We ran optB88-vdW on monoclinic In3Y2SbTe6 [#8] (remark: doubtful: it includes the strain energy of another functional's geometry) and found that its formation energy is -0.72 eV/atom.
We ran PBEsol on orthorhombic HfO2 (hafnia) [#29] (-2% biaxial strain in the (100) plane) and found that its calculated band gap is 4.39 eV. Experiment gives unstrained HfO2 (phase not stated) a band gap of 6.0 eV.
When Zr2InN MAX phase (+2% biaxial strain in the (11-20) plane) is calculated with HSE06, the lowest optical-branch frequency at the BZ center (negative for an imaginary mode) is 61.28 cm-1.
When orthorhombic YLuRu4Ge2Si2 [#38] is calculated with HSE06, the density of states within about 0.4 eV of the Fermi energy is 0.339 states/eV per atom and the largest normal-mode wavenumber at the simulation cell's Brillouin-zone center is 406.4 cm-1.
We ran PET-OMat-S (machine-learned potential) on In4P3Sb [R3m] (remark: without LO-TO splitting) and found that its top zone-centre optical mode is 302 cm-1.
We ran LDA on orthorhombic CuC4N3 [#46] (remark: doubtful) and found that its harmonic average of the effective mass of holes over crystal directions is 1.550 m_0.
When trigonal Ir2In3 [#164] is calculated with HSE06, the lowest optical-branch frequency at the BZ center (negative for an imaginary mode) is 95.22 cm-1.
We ran PBEsol on monoclinic AlIn3Ga2As2P4 [#5] and found that its electron band mass is 0.07 m_0.
When monoclinic Mg2SnS3O [#8] (+3.6% shear strain between [001] and [010]) is calculated with HSE06, the avg. NN distance r_NN is 2.231 Å, the shortest center-to-vertex distance in the Sn coordination polyhedron is 2.162 Å and the longest Sn–neighbour distance in the first coordination sphere is 2.206 Å.
We ran GFN1-xTB (tight binding) on rock-salt TiN [Fm-3m] (+2% biaxial strain in the (111) plane) (remark: without LO-TO splitting) and found that its top zone-centre optical mode is 270 cm-1.
When cubic TiMo2Mn [#216] (on the lattice of WMo2Mn) is calculated with HSE06 (remark: without LO-TO splitting), the top zone-centre optical mode is 290 cm-1.
We ran PBEsol on trigonal V2Fe [#164] (at 2.5 GPa) (remark: without LO-TO splitting) and found that its top zone-centre optical mode is 322 cm-1.
When β-zinc molybdate (-4.5% biaxial strain in the (100) plane) is calculated with HSE06, the longest Mo–neighbour distance in the first coordination sphere is 1.856 Å and the strain along the (100) plane normal is 4.103 %.
We ran PBEsol on monoclinic OsRuAs4 [#10] (remark: without LO-TO splitting) and found that its top zone-centre optical mode is 315 cm-1.
When Li2TlI3 [P-4m2] (at 3 GPa) is calculated with r2SCAN, the calculated smallest direct gap is 3.704 eV.
We ran WC on tetragonal CdInAlTe4 [#82] and found that its calculated band gap is 1.08 eV.